Computed values

## stibnite Sb2S3 in Pnma, interstitial Ta
r2SCAN+rVV10 results
Ta–S nearest-neighbour bond length for charge +5: 2.25 Å
Ta–S nearest-neighbour bond length for charge +3: 2.25 Å
Ta–S nearest-neighbour bond length for charge +1: 2.27 Å
Ta–S nearest-neighbour bond length for charge -1: 2.24 Å
Ta–S nearest-neighbour bond length for charge -3: 2.27 Å